{"compound": "(-111)-oriented monoclinic HfO2 after surface hydroxylation (2.3 × 10¹⁴ terminal and 2.3 × 10¹⁴ bridging OH groups/cm²)", "system": "N atom (in C4H12N2Sn; bonded to 2 C and Sn, and to Hf of the surface) of the adsorbed product of the step O-H* + O-Sn(NMe2)3* → (O)2Sn(NMe2)2* + HNMe2 (earlier: Sn(NMe2)4 binds at O-H and loses NMe2 as HNMe2), coverage 0.76 per nm²", "method": "PBEsol ΔSCF on r2SCAN+rVV10 geometries", "remark": "its lab check passed, but had no case like this; the product may have lower forms", "core-level N 1s binding energy (from the vacuum level of the adsorbate-free surface, calibrated to one measured line) [eV]": 403.77}
{"compound": "clean β-Si3N4(0001) slab", "system": "surface N atom (bonded to 3 Si, and to Al of the adsorbate; 1.5 Å below the adsorbate-free surface's top heavy atom) beside the adsorbed product of the step AlMe2(OiPr) → AlMe(OiPr)* + Me*, coverage 0.67 per nm²", "method": "r2SCAN ΔSCF on r2SCAN+rVV10 geometries", "remark": "its lab check passed, but had no case like this; the surface is metastable, as it has a lower form; the product may have lower forms", "core-level N 1s binding energy (from the vacuum level of the adsorbate-free surface, calibrated to one measured line) [eV]": 402.88, "core-level N 1s binding-energy shift (relative to the substrate's own line) [eV]": 0.24, "initial-state part of the N 1s shift (relative to the substrate's own line) [eV]": 0.33, "final-state (screening) part of the N 1s shift (relative to the substrate's own line) [eV]": -0.09}
{"compound": "α-cristobalite-type SiO2(101) with a surface fluorine concentration of 4.9 × 10¹⁸ atoms m⁻²", "system": "N atom (bonded to 2 C and Si) of intact adsorbed SiMe2(NMe2)2, coverage 0.61 per nm²", "method": "r2SCAN ΔSCF on r2SCAN+rVV10 geometries", "remark": "its lab check passed, but had no case like this", "core-level N 1s binding energy (from the vacuum level of the adsorbate-free surface, calibrated to one measured line) [eV]": 404.87}
{"compound": "pristine GaN(10-10)", "system": "surface N atom (bonded to 3 Ga, and to Cl of the adsorbate; level with the adsorbate-free surface's top heavy atom) beside reacted Cl2 (split into Cl (on N) and Cl (on Ga)), coverage 1.01 per nm²", "method": "PBEsol ΔSCF on r2SCAN+rVV10 geometries", "remark": "its lab check passed, but had no case like this; other products may be lower; less sure, as electrons probably drifted into a level that the hole pulls down", "core-level N 1s binding energy (from the vacuum level of the adsorbate-free surface, calibrated to one measured line) [eV]": 403.77, "core-level N 1s binding-energy shift (relative to the substrate's own line) [eV]": 1.69}